First-principles data

Task: estimate the DFT (r2SCAN) result for a single Pd vacancy on Si-terminated PdSi(100) (MnP type) (without surface reconstruction) (remark: not checked against measurements; its lowest form is Si vacancy plus Si on Pd's site; another, rearranged cut of this plane is lower; this ideal face wouldn't be stable in equilibrium).
Answer: Vineyard prefactor for hopping along [010] 18 THz and unstable-mode frequency at the saddle point, [010] hop (magnitude) 2.6 THz